RbScZrO4 (P2_1/m, No. 11) by r²SCAN+rVV10 => modulus of rigidity (G) 37 GPa, Young modulus 95 GPa
brannerite-type magnesium metavanadate by r²SCAN => modulus of rigidity (G) 39.4 GPa, Young modulus 97 GPa
CaEuSi2N4 (I-4, No. 82) by r²SCAN => modulus of rigidity (G) 76 GPa, Young modulus 195 GPa
WCr2MnB4 (Imm2, No. 44) by GGA-PBE => modulus of rigidity (G) 201 GPa, Young modulus 493 GPa
ZrSiP2N6 (C2/c, No. 15) by r²SCAN => modulus of rigidity (G) 176.2 GPa, Young modulus 427 GPa
EuRe2Os2B4 (P-4, No. 81) by r²SCAN => modulus of rigidity (G) 106 GPa, Young modulus 280 GPa
Pr2Cr2Si4C (Cmmm, No. 65), non-spin-polarized by GGA-PBE => modulus of rigidity (G) 82 GPa, Young modulus 202 GPa
Li3Tc3Ir4Ag2 (P-6m2, No. 187) by r²SCAN => modulus of rigidity (G) 62 GPa, Young modulus 163 GPa
Sr2Ir3Pt3B4 (P6/mmm) by r²SCAN => modulus of rigidity (G) 102 GPa, Young modulus 263 GPa
Sc2CoAl4Ge2 (I4/mmm, No. 139) by r²SCAN => modulus of rigidity (G) 70.4 GPa, Young modulus 173 GPa
LiBF4 (I-4) by r²SCAN => modulus of rigidity (G) 3 GPa, Young modulus 7 GPa
CaPt4Be4 (I4/mmm, No. 139) by r²SCAN => modulus of rigidity (G) 59 GPa, Young modulus 158 GPa
CaCO3 (calcium carbonate) (P2_1/c, No. 14) by r²SCAN => modulus of rigidity (G) 30 GPa, Young modulus 79 GPa [experimental value: CaCO3 (calcite, R-3c): shear modulus = 32 GPa, Young's modulus = 84.3 GPa]
LaAuSn (P-6m2), no spin by r²SCAN => modulus of rigidity (G) 24 GPa, Young modulus 63 GPa
Cu4IBr2Cl (P-42m, No. 111) by r²SCAN+rVV10 => modulus of rigidity (G) 12 GPa, Young modulus 32 GPa
V4SnC3 (P6_3/mmc, No. 194) by GGA-PBE => modulus of rigidity (G) 99 GPa, Young modulus 256 GPa
VMo2N3 (P6_3/mmc, No. 194) by r²SCAN => modulus of rigidity (G) 205 GPa, Young modulus 507 GPa
HfMoSi (P-62m, No. 189) by GGA-PBE => modulus of rigidity (G) 88 GPa, Young modulus 229 GPa
PrB2 (P6/mmm, No. 191) by GGA-PBE => modulus of rigidity (G) 86 GPa, Young modulus 212 GPa
Cs2TiF6 (P-3m1) by r²SCAN+rVV10 => modulus of rigidity (G) 15 GPa, Young modulus 38 GPa
Zn2Al2S5 (P3m1, No. 156) by r²SCAN+rVV10 => modulus of rigidity (G) 33.3 GPa, Young modulus 85.9 GPa
scheelite-type silver perrhenate by r²SCAN => modulus of rigidity (G) 13 GPa, Young modulus 35 GPa
HfBeZn (P6_3/mmc, No. 194) by r²SCAN+rVV10 => modulus of rigidity (G) 96.3 GPa, Young modulus 232 GPa
BiCdS2Br (C2/m, No. 12) by r²SCAN => modulus of rigidity (G) 20 GPa, Young modulus 52 GPa
TiNi2Zn (Fm-3m, No. 225) by r²SCAN => modulus of rigidity (G) 60 GPa, Young modulus 162 GPa
Ag2AuIn6 (I4/mmm) by r²SCAN => modulus of rigidity (G) 18 GPa, Young modulus 49 GPa
CdRh2SnSe4 (P2/m, No. 10), non-spin-polarized by r²SCAN => modulus of rigidity (G) 28 GPa, Young modulus 76 GPa
YCuOSe (P4/nmm) by r²SCAN+rVV10 => modulus of rigidity (G) 42 GPa, Young modulus 110 GPa
ZrNi4Si2 (P4_2/mnm, No. 136), non-spin-polarized by r²SCAN => modulus of rigidity (G) 92 GPa, Young modulus 238 GPa
Ta4CoRu3 (Im-3m, No. 229) by r²SCAN => modulus of rigidity (G) 52 GPa, Young modulus 145 GPa
hexagonal lanthanum chloride (P6_3/m, No. 176) by r²SCAN => modulus of rigidity (G) 18 GPa, Young modulus 46 GPa
Ce2PdN2H2 (I4/mmm) by r²SCAN => modulus of rigidity (G) 41 GPa, Young modulus 108 GPa